TaRh2 (Cmmm) by r²SCAN -> ΔEf -0.64 eV atom⁻¹
BiK₃Pu₂S₆ (C2/m) by r²SCAN+rVV10 -> ΔEf -1.64 eV atom⁻¹
C₁₃H₁₆FNO (P2₁) by r²SCAN+rVV10 -> ΔEf -0.23 eV atom⁻¹
C4H4Li2O6 (P21/c) by r²SCAN+rVV10 -> ΔEf -1.18 eV atom⁻¹
Cs3CeSb2Te6 (C2/m) by r²SCAN+rVV10 -> ΔEf -0.96 eV atom⁻¹
CoGa₃Rh₂ (P4/mmm) by r²SCAN -> ΔEf -0.55 eV atom⁻¹
CoMn₂ (Cmcm) by r²SCAN -> ΔEf -0.16 eV atom⁻¹
InMgPdTi (P4mm) by r²SCAN -> ΔEf -0.42 eV atom⁻¹
Ge₃Ru₂Tb₃ (Cmcm) by r²SCAN -> ΔEf -0.85 eV atom⁻¹
Sc2Fe3Si (Amm2) by r²SCAN -> ΔEf -0.35 eV atom⁻¹
C₁₀H₁₂ClCuNO₄ (P1̄) by r²SCAN+rVV10 -> ΔEf -0.37 eV atom⁻¹
Pd₄YZn₃ (R3̄m) by r²SCAN -> ΔEf -0.65 eV atom⁻¹
Cs₃S₂TaTe₂ (Fmm2) by r²SCAN+rVV10 -> ΔEf -1.26 eV atom⁻¹
Ag₂Au₉Ga₄ (P3̄m1) by r²SCAN -> ΔEf -0.07 eV atom⁻¹
CaMn₂O₅S₂Sr₃ (I4̄m2) by r²SCAN -> ΔEf -2.50 eV atom⁻¹
CuF₆GaNi (P3̄1c) by r²SCAN+U -> ΔEf -2.26 eV atom⁻¹